GaAl2N2As [P21] was studied in DD-r²SCANH, where its theoretical direct band gap equals 3.499 eV.